Task: estimate the HLE16 result for trigonal AsSeI in P3m1.
Answer: electron effective mass 2.27 electron masses

Task: estimate the LDA result for hexagonal TiS2 (titanium sulfide) in P6_3mc (under biaxial strain of +0.8% in the (0001) plane) (remark: without LO-TO splitting).
Answer: highest zone-center phonon 398 cm⁻¹

Task: estimate the PET-MAD-S 1.6 (machine-learned potential) result for Ga6Si5 in R-3c (on the lattice of Al6Si5) (remark: without LO-TO splitting).
Answer: highest zone-center phonon 421 cm⁻¹

Task: estimate the PET-MAD-S 1.6 (machine-learned potential) result for monoclinic MgHgS2 (magnesium mercury sulfide) in Cm.
Answer: formation energy -0.9 eV per atom